formula & system & theory & average bond length of Ba [angstrom] \\
\hline
P21/c Hf$_{0.5}$Zr$_{0.5}$O$_{2}$ with 3.12% of the cations replaced by Ba, charge-balanced by O vacancies at 1.56% site concentration & Zr$_{16}$Hf$_{15}$BaO$_{63}$ SQS supercell, one configuration, matched to the polar phase's (111) plane at +1% biaxial strain, own lowest-energy orientation & r2SCAN+rVV10 & 2.580 \\